Calculated properties

Q: What does strained cells' levels (r2SCAN, without spin-orbit coupling) give for Ge3Mg2O8 in No. 12?
A: The conduction-band deformation potential is 8.1 eV.

Q: What does strained cells' levels (r2SCAN, without spin-orbit coupling) give for columbite-type MgV2O6 in Pbcn?
A: The conduction-band deformation potential is 0.9 eV.

Task: estimate the strained cells' levels (r2SCAN, without spin-orbit coupling) result for NaAgGa2O4 in P-3m1 (temperature: 900, bands: hse06, carriers: electrons, doping: 19).
Answer: conduction-band deformation potential 5.4 eV

Task: estimate the strained cells' levels (r2SCAN, without spin-orbit coupling) result for Br2CeO in No. 194.
Answer: conduction-band deformation potential 2.0 eV

Q: What does strained cells' levels (r2SCAN, without spin-orbit coupling) give for Cs3NaS2 in P21/m (temperature: 600, bands: hse06, carriers: electrons, doping: 19)?
A: The conduction-band deformation potential is 1.4 eV.

Q: What does strained cells' levels (r2SCAN, without spin-orbit coupling) give for Cd2MgSSe2 in No. 36?
A: The conduction-band deformation potential is 3.5 eV.

Task: estimate the strained cells' levels (r2SCAN, without spin-orbit coupling) result for Cu2ZnGeTe2S2 in C2.
Answer: conduction-band deformation potential 5.4 eV

Task: estimate the strained cells' levels (r2SCAN, without spin-orbit coupling) result for chalcopyrite CuGaSe2.
Answer: conduction-band deformation potential 6.7 eV

Q: What does strained cells' levels (r2SCAN, without spin-orbit coupling) give for SbSe2 in Cmc21?
A: The conduction-band deformation potential is 1.9 eV.

Q: What does strained cells' levels (r2SCAN, without spin-orbit coupling) give for Ga4O9Sr3 in No. 2?
A: The conduction-band deformation potential is 1.8 eV.

Q: What does strained cells' levels (r2SCAN, without spin-orbit coupling) give for Na2AgP in Cmcm?
A: The conduction-band deformation potential is 2.0 eV.

Task: estimate the strained cells' levels (r2SCAN, without spin-orbit coupling) result for AgCuHgSiTe4 in I-4.
Answer: conduction-band deformation potential 6.4 eV